DFT-PBEsol predicts that ordered Si0.75Sn0.25 (space group P3m1, No. 156) has an energy of formation of 0.14 eV/atom.